Simulation summary

the transition state of the gas-phase protolysis ScCp2Cl + HCOOH → Sc(HCOO)CpCl + CpH, singlet path / ωB97X-D3(BJ) / Sc-C distance (breaking bond) 2.54 angstrom / bond order (Mayer) of the Sc–C bond undergoing cleavage 1.19 / H-O distance (breaking bond) 1.32 angstrom / bond order (Mayer) of the H–O bond undergoing cleavage 0.38 / Sc-O distance (forming bond) 2.11 angstrom / Mayer's bond order for the nascent scandium-oxygen bond 0.53